Simulation summary

r2SCAN gives rhombohedral Y4ScIn2 in R-3m, No. 166 a D(EF) of 0.80 per eV per atom.